Fe5Pt [Cmmm]; DFT-r2SCAN; volume 12.5 Å³/atom
Ba3Ta2O8 [I41/a], temperature: 300; Boltzmann equation in PBEsol; average phonon thermal conductivity at 300 K from Boltzmann transport with the PBEsol functional 1.46 W/mK; lattice thermal conductivity along the least conductive direction at 300 K (BTE, PBEsol) 1.36 W/mK; lattice thermal conductivity anisotropy κ_max/κ_min at 300 K (PBEsol, BTE) 1.12; average fractional linewidth Γ/ω at T = 300 K from the phonon BTE with PBEsol force constants 3.46 %; ratio of off-diagonal to total phonon thermal conductivity at 300 K in a PBEsol BTE calculation 33.78 %
Ta2Ga3Al3 [P-4m2]; DFT-r2SCAN; compression modulus 145 GPa
Ti6Co7Al16 [Fm-3m], (100) surface; DFT-r2SCAN; surface energy 2.19 J/m2